DFT-PBEsol gives orthorhombic BaRuO4 (barium ruthenium oxide) (Pnma, no. 62) a site magnetic moment (max.) of 0.62 μB, a μ_0M_s of 0.00 T and an energy change from FM to the most stable non-FM ordering of -61 meV per magnetic atom.
DFT-r2SCAN predicts that orthorhombic TlTaS3 (thallium tantalum sulfide) (Pnma, no. 62) has a density of 6.73 g/cm3, a decomposition energy (negative if stable) of -26 meV per atom and a cohesive energy of 4.74 eV atom⁻¹.
r2SCAN+rVV10, harmonic predicts that orthorhombic AgBiSeBr2 (Cmcm, no. 63) has a r2SCAN frequency of the lowest optical mode at Γ (negative values denote imaginary frequencies) of -19 1/cm, a largest vibrational wavenumber at the Brillouin-zone centre (r2SCAN, LO shift omitted) of 220 1/cm, an ω_min at cell-doubling q-points (r2SCAN, negative if imaginary) of -5 1/cm, a phonon ω_min (r2SCAN, negative if imaginary, else 0) of -19 1/cm and a r²SCAN maximum phonon frequency ω_max of 220 1/cm.
DFT-r2SCAN predicts that tetragonal YFeSi (yttrium iron silicide) (P4/nmm, no. 129) (no spin) has a formation energy per atom of -0.49 eV atom⁻¹.